Within r2SCAN+rVV10, the etch step *GaF2 + *O + HF(g) + H2O(g) → *GaF2-F + *O-H + H2O(g) (HF splitting its H-F bond over GaF2 and O, with H2O as the proton's relay) on fluorinated β-Ga2O3(010), with 2.9 terminal F and 8.7 bridging F per nm² (at a site with one Ga that starts bonded to F at 1.75, F at 1.99, O at 1.87, O at 1.87 and O at 2.05 Å, 1.37 nm² cell) (remark: the surface is metastable, as it has a lower form) is found to have a slab HOMO energy vs. vacuum before the reaction step of -8.95 eV, a slab LUMO energy vs. vacuum before the reaction step of -5.68 eV and a Δμz per cell (TS − initial surface, z pointing out of the surface) of 0.15 e Å. A Ga atom (bonded to 6 O; 3.11 Å from the defect) at interstitial H (charge -1; as H on metal; nearest metals Ga at 1.8 Å, In at 1.9 Å, Ga at 2.5 Å, Ga at 2.9 Å and Ga at 3.1 Å) in amorphous ternary oxide containing indium and gallium in a mole ratio of 2 to 1 was studied in LAK on r2SCAN geometries (remark: such values missed their lab check; a learned potential made the glass; usually not the lowest form at this charge), where its ⁷¹Ga C_Q equals -20.8 MHz. a single Rh adatom atop a coherently strained Co monolayer on Rh(111) was studied in GGA-PBEsol (remark: the same calculation in r2SCAN+rVV10 missed its lab check on metal adatoms; a lower site may have been missed; it's partly embedded in the top layer; the added element's arrangement is assumed), where its adatom adsorption energy E_ads (gas-phase atom as zero, negative if bound) equals -6.013 eV. Within ωB97M-V//r2SCAN+rVV10, the etch step *Ga + *OH + HF(g) + HF(g) → *Ga-F + HF(g) + H2O(g) (HF turning OH into H2O, with a second HF as the proton's relay) on slab of GaN(0001) passivated with OH on ¾ of its uppermost Ga atoms and H2O on the remaining ¼ (1.05 nm² cell) (remark: not checked against measurements; other bonds change too; the polar slab has an unscreened field; the surface is metastable, as it has a lower form) is found to have a co-adsorption energy of both molecules before reaction (negative if bound) of -1.13 eV. AB-type thermal ALD of Cu on Cu(111) (A = [CuI]3, B = Si2H6) (doses: 10 Pa for 2 s then 100 Pa for 10 s, with 5 s purges) was studied in a mean-field microkinetic model on optB88-vdW//rev-vdW-DF2 (worse than guessing on published processes) (remark: this model missed its lab check; growth may be false or begin too cold, as the functionals may put it too far downhill; no growth of Cu, with solid Si favoured), where its net Cu gain per ALD cycle at a substrate temperature of 100 °C equals 0.089 atoms/nm². Within r2SCAN molecular dynamics, the recoil ejection of GaF from the surface of rearranged amorphous InGaZnO4 with OH, then modified by adding 0.9 HF per nm² (kick along the outward normal to the group GaF as a whole, which has 4 Ga-O bonds to the surface and whose Ga lies 1.70 Å below the highest atom, 1.16 nm² cell at 0 K, one trajectory after a recoil of 13.96 eV, the departing fragment being the kicked atoms with any ligands that hung on them, less any that have broken away) (remark: a learned potential made the glass) is found to have an E⊥ of the departing fragment at 95.8 fs of 1.90 eV, an E⊥ of the departing fragment at 122.51 fs of 1.68 eV, an E⊥ of the departing fragment at 148.01 fs of 2.00 eV, an E⊥ of the departing fragment at 170.51 fs of 2.09 eV and an E⊥ of the departing fragment at 196.01 fs of 1.59 eV. C on O's site next to Mg on Zr's site in monoclinic ZrO2 in P21/c (in its lowest form at each charge) was studied in HSE (remark: the supercell may bias an open shell's anisotropy; not checked against measurements), where its rate of change of formation energy with (001) in-plane biaxial tensile strain at charge 0 equals -10 meV/% and its strain derivative of the defect formation energy under uniaxial tension along [100], charge state 0 equals -58 meV/%. Within ωB97M-V//ωB97X-D3(BJ), the gas-phase dissociative electron attachment e⁻ + Sn(hmds)(OH) → Sn(OH) + hmds⁻ (hmds: bis(trimethylsilyl)amido) (remark: not checked against measurements) is found to have a thermochemical reaction threshold ΔE(0 K) of 0.92 eV. A surface Ta atom (bonded to 5 N, and to 2 C of the adsorbate; 0.6 Å below the adsorbate-free surface's top heavy atom; one of 2 alike) beside intact adsorbed benzene on clean (100) facet of the cubic polymorph of TaN (distorted structure) (coverage 0.65 per nm²) was studied in RPBE ΔSCF on r2SCAN+rVV10 geometries (remark: its lab check passed, but had no case like this; the thin slab distorts; the surface is metastable, as it has a lower form; the slab is probably too thin, so it may be 0.4 eV off; its calibration, in a metal, may not carry over), where its Ta 4f7/2 core-level binding energy (CLBE, Fermi-level reference, aligned to one measured peak) equals 23.78 eV. Within r²SCAN, substitutional B on the Si site at a perfect screw dislocation in SiC in F-43m, no. 216 (Burgers vector 1/2⟨110⟩, line along ⟨110⟩, core structure: glide set, reconstructed with a double period, one defect per 12.3 Å of line) (remark: this method missed its lab check in Si) is found to have a binding energy to the dislocation (positive = attractive) for a mid-gap Fermi level, charge state +1 at the core and -1 in the bulk of 1.35 eV, a segregation energy to the dislocation for charge state +1, sign chosen so that positive means attraction of 2.93 eV, a segregation energy to the dislocation for charge state 0, sign chosen so that positive means attraction of 1.80 eV and a segregation energy to the dislocation for charge state -1, sign chosen so that positive means attraction of 0.64 eV. The ligand transfer F* + Sn(acac)2 → acac* + SnF(acac), which hands acac to a top Sn atom (originally bonded to 6 F) on SnF4(001) (1.65 nm² cell) was studied in rev-vdW-DF2//r2SCAN+rVV10 (remark: not checked against measurements), where its overall reaction energy, separated reactants to separated products equals -0.81 eV, its reaction energy from the separated reactants to the adsorbed products, before desorption equals -1.55 eV and its product desorption energy equals 0.74 eV. A defect pair of a fluorine dopant on an oxygen site and an indium dopant on a hafnium site (F_O–In_Hf) in baddeleyite-type HfO2 (on the O site with 3 Hf neighbours at a mean 2.08 Å, net spin 1 μB at charge -1 and 0 μB at charge -2) was studied in DD-r2SCAN (remark: one charge is never the lowest (negative U); it has rearranged away from the named sites; the host also self-traps holes; such values missed their lab check), where its classical (Franck-Condon) emission energy for radiative hole capture at charge -2 equals 2.84 eV. S substituting for O near the interface of amorphous HfO2 on single-layer MoS2 (1.4 Å into the amorphous HfO2 from interface 2, at a site bonded to 3 Hf) was studied in r2SCAN+rVV10 (remark: one site in one model; includes a wider rearrangement of the stack; not converged with the cell's size; an unsure charge correction; its depth differs with its charge; the same calculation in HSE06 missed its lab check), where its U_eff (q = +5) equals -0.70 eV. Within HISS, an N vacancy near the interface of pseudomorphic Al0.5Ga0.5N on GaN(0001) (3.5 Å into the Al0.5Ga0.5N from interface 1, the Ga face, (0001), of GaN against Al0.5Ga0.5N, at a site bonded to 2 Al + 2 Ga) (remark: one site in one model; the same calculation in HSE06 missed its lab check) is found to have a U_eff (q = +2) of -0.16 eV, a U_eff (q = +1) of 2.83 eV and a U_eff (q = 0) of 0.29 eV. Within ωB97M-V/C-PCM//B3LYP-D4, the aqueous cleavage of the Si-Br bond of Si(SiH3)3-Br (a cluster model of silicon after a halogen's etch) by water (no further explicit waters, etchant at 1 mol/L, direct path with no adduct) (remark: this method missed its lab check; rough, as its top isn't a saddle) is found to have a Gibbs free energy barrier at 25 °C (largest rise from the reactants or any preceding minimum) of 93.6 kJ/mol and a common logarithm of the transition-state theory (TST) rate per bond per second in pure water at 25 °C of -3.6. An O atom (bonded to 1 Ga and 3 Zn; 3.43 Å from the defect) at an O vacancy (charge +2; the missing O was bonded to 1 In, 1 Ga and 2 Zn; nearest metals Ga at 2.1 Å, Zn at 2.4 Å, In at 2.6 Å, Zn at 2.8 Å and In at 3.1 Å) in amorphous indium gallium zinc oxide with an atomic ratio of In:Ga:Zn = 2:1:2 was studied in r²SCAN (remark: not checked against measurements; a learned potential made the glass; includes a lasting rearrangement of the glass; without the cell's charged background, about 0.2 eV higher per unit of positive charge; with the core hole its sign may differ), where its O 1s binding energy shift in the initial-state approximation, relative to the O mean in the pristine film equals 0.15 eV and its O 1s BE shift (initial state only, same atom, defective minus pristine) equals 0.15 eV. Within PBEsol + Kubo-Greenwood, Ti randomly substituted for Al in Al3Ti in I4/mmm, no. 139 (D022 structure, 12.0 per 100 lattice sites, or 16% of the Al sites, begun with parallel moments, atoms at rest, averaged over directions) (remark: from only two cells; relaxed without spin) is found to have a ρ0↑ (↑ = spin parallel to the starting moments) of 350 μΩ-cm and a ρ0↓ (↓ = spin antiparallel to the starting moments) of 350 μΩ-cm. Within optB86b-vdW on r2SCAN geometries, interstitial Ga in Ta4N3 in I4/mmm (vacancy-ordered rock-salt structure) (remark: not checked against measurements) is found to have a heat of solution of Ga from bulk gallium of 4.35 eV. Within transition-state theory on HSE06-D3(BJ)//r2SCAN+rVV10 with a CCSD(T) cluster correction, the etch step (*NH)SiF2(CH3) + HF(g) → *NH2 + SiF3(CH3)(g) (HF breaking the last Si-N back bond) on α-cristobalite SiO2(101) with 4.9 single silanols per nm² (1.63 nm² cell) (remark: r2SCAN+rVV10 missed its lab check on barriers) is found to have a base-10 logarithm of the reaction rate in s⁻¹ per unoccupied site, starting from the gaseous reactant at 1 Torr and 25 °C of -2.5, a base-10 logarithm of the reaction rate in s⁻¹ per unoccupied site, starting from the gaseous reactant at 1 Torr and 250 °C of -0.6, a base-10 logarithm of the reaction rate in s⁻¹ per unoccupied site, starting from the gaseous reactant at 1 Torr and 600 °C of 0.4, a log₁₀[k(25 °C)/s⁻¹] for reaction from the adsorbed complex of 1.5, a log₁₀[k(250 °C)/s⁻¹] for reaction from the adsorbed complex of 6.0 and a log₁₀[k(600 °C)/s⁻¹] for reaction from the adsorbed complex of 8.4. Within ωB97X-D3(BJ), gaseous GeClI3 is found to have a permanent dipole moment of 0.88 D. Within rev-vdW-DF2//r2SCAN+rVV10, a neutral Te atom on P's site in clean (110) surface of GaP (1.25 nm² cell) (remark: r2SCAN+rVV10 missed its lab check; may include the trapping of the dopant's carrier) is found to have an E_seg(6→surface), negative = favourable of -1.34 eV, a 6th-to-2nd-layer segregation energy, negative when segregation is favoured of -0.42 eV, a segregation energy, 6th atomic layer → 3rd atomic layer (negative = favourable) of -0.42 eV and a ΔE(6→4), negative when favorable of -0.22 eV. the CoSi2(111) surface reaction CH3CHCH2* → CH3CHCH* + H* (Si-terminated slab, 16.1 at./nm² of preadsorbed Si) (1.12 nm² cell) was studied in optB88-vdW//rev-vdW-DF2 (remark: not checked against measurements), where its reaction energy with each species adsorbed separately equals 0.26 eV. Sn at an Ru site in a-Ru70Ta30 (mean over sites) was studied in RPBE on r2SCAN geometries (remark: not checked against measurements; a learned potential made the glass), where its E_sub with μ_Sn and μ_Ru set to the bulk elements equals 0.57 eV. the reaction HCl* → Cl* + H* on Ru/Si-terminated CsCl-type RuSi(110) precovered with 3.1 Cl per nm² (0.97 nm² cell) was studied in harmonic transition-state theory on optB88-vdW//rev-vdW-DF2 (remark: the same calculation in rev-vdW-DF2 missed its lab check on clean surfaces' barriers; an adsorbed state may be short-lived), where its log10 of the forward rate constant in s⁻¹ at 200 °C equals 12.0, its log10 of the forward rate constant in s⁻¹ at 300 °C equals 12.1 and its log10 of the forward rate constant in s⁻¹ at 400 °C equals 12.1. A Si atom (bonded to 4 Si at 2.45 to 2.50 Å; 1.7 Å from the defect's centre; 3.4 Å into the Si from the interface) at a Si vacancy with added H (charge -1; 3.0 Å into the Si from the interface) in a stack of model 3 of the SiO2/Si(001) interface was studied in HSE (remark: one small model of the interface; atoms move off their sites), where its ground-state intrinsic atomic orbital charge q_IAO of Si equals -0.08 e. COOH adsorbed on Ru(0001) precovered with 1.3 chd per nm² (1.59 nm² cell, chd: 1,3-cyclohexadiene) was studied in rev-vdW-DF2 (remark: the search may have missed a lower arrangement of the layer), where its nearest-neighbour O_ads–Ru_surf distance equals 2.17 Å, its nearest-neighbour C_ads–Ru_surf distance equals 2.03 Å, its longest O-C bond length in the adsorbate equals 1.35 Å and its intra-adsorbate O–H bond length equals 0.98 Å. an extra gold atom in fluorosilicate glass (SiOF) with F content of 7% (Fermi level at mid-gap) was studied in r2SCAN+rVV10 on r2SCAN geometries (remark: not checked against measurements; the glass is a bond-switching model), where its preferred charge state equals 1 e. a Si dangling bond (backed by three O) with added NH2 near the interface of SiO2 on Si0.75Ge0.25(001) strained to Si (3.6 Å into the amorphous SiO2 from interface 2) was studied in HSE (remark: one site in one model), where its total spin moment in charge state 0 equals 0.00 μB. An O atom (neighbours Ga at 1.91 Å (which has 5 O), In at 2.06 Å (5 O), In at 2.15 Å (5 O); 3.54 Å from the defect) at an O vacancy (charge 0; the missing O was bonded to 1 In, 2 Ga and 1 Zn; nearest metals Ga at 1.5 Å, Zn at 1.8 Å, In at 2.3 Å, Ga at 2.8 Å and Zn at 3.1 Å) in amorphous indium gallium zinc oxide with an atomic ratio of In:Ga:Zn = 1:4:1 was studied in LAK with a full core hole on r2SCAN geometries (remark: such values missed their lab check; a learned potential made the glass), where its O K-edge XANES onset shift (same atom, with defect minus without) equals -0.38 eV and its ΔE_centroid (O K-edge XAS, relative to the same atom without the defect) equals 0.36 eV. Within GGA-PBEsol, the band of the symmetric Si-C stretch of CH3 bonded to Si (one mode per cell) at the reacting site after the step SiMe3(NMe2) → SiMe3* + NMe2* on bare hexagonal La2O3(0001) (1.2 nm² cell) (remark: the product may have lower forms) is found to have a mean bond length ⟨r⟩ of the stretching bonds of 1.877 Å. The band of the twist of BH2 bonded to two Si (one mode per cell) at the reacting site after the step BH3(g) → BH2* + H* (at neighbouring atoms of two dimers in one row (bare Si and bare Si)) on (2×1) Si(001) with H termination everywhere else (2.4 nm² cell) was studied in GGA-PBEsol (remark: not checked against measurements; the product may have lower forms), where its IIR per cell (E ⊥ surface) equals 0.3 km/mol. CH3CH2OH* decomposition to CH3CHOH* + H* over Ir(111) in the presence of coadsorbed ethylcyclopentadienyl (EtCp) at 1.9 nm⁻² (1.61 nm² cell) was studied in optB88-vdW//rev-vdW-DF2 (remark: not checked against measurements), where its reaction energy with each species adsorbed separately equals 0.05 eV.